Within RPBE, P replacing Ni at the Σ5 (310) symmetric tilt boundary about [001] in fluorite-structured NiSi2 (1 solute atom per 0.92 nm²) (remark: not checked against measurements) is found to have an energy change on moving the solute from a substitutional site in bulk NiSi2 to the most stable segregation site of -1.44 eV. S substituting for Si at the metastable form of the coincidence interface of Si-terminated NiSi2(111) with N-terminated TiN(111) (one solute atom per 0.88 nm², matched at 7:12 surface cells, rotated by 10.9°, TiN strained by -2.8% and -2.8%) was studied in RPBE (remark: not checked against measurements; an idealized interface, with no sites tried inside the TiN; the clean interface may be only metastable), where its energy change on moving the solute from a substitutional site in bulk NiSi2 to the most stable segregation site equals -1.01 eV. Within r2SCAN, S substituting for Si at the metastable form of the coincidence interface of Si-terminated NiSi2(111) with O-terminated α-quartz SiO2(0001) (on the most loosely packed Si site, 0.88 nm²/solute, 7:4 matched surface cells, rotated 19.1°, SiO2 strained by 2.4%/2.4%) (remark: not checked against measurements; an idealized interface, with no sites tried inside the SiO2; the partner has distorted; the clean interface may be only metastable; the two sides sheared, so it depends on the coverage) is found to have a bulk-to-segregation-site energy difference for the solute, substitutional in bulk NiSi2 as reference (negative = exothermic segregation) of -1.88 eV. Within r2SCAN, S in place of Si at the coincidence phase boundary where Si-terminated NiSi2(111) meets Si-terminated 3C-SiC(111) (one solute per 1.13 nm² of interface, lattice-matched at 9:13 surface cells with a 13.9° twist, mismatch strain of 2.9% and 2.9% taken up by SiC) (remark: not checked against measurements; an idealized interface, with no sites tried inside the SiC) is found to have an energy change on moving the solute from a substitutional site in bulk NiSi2 to the most stable segregation site of -1.33 eV.